Simulation summary

Task: estimate the DFT-r2SCAN result for monoclinic PbBaGe$_{2}$ in C2/m.
Answer: average distance from Pb to its 12 nearest neighbors 3.412 Å and average distance from Ge to its 12 nearest neighbors 3.404 Å

Task: estimate the DFT-PBE result for orthorhombic RuHfPbSrO$_{6}$ in Pmmm.
Answer: average distance from Pb to its 12 nearest neighbors 2.880 Å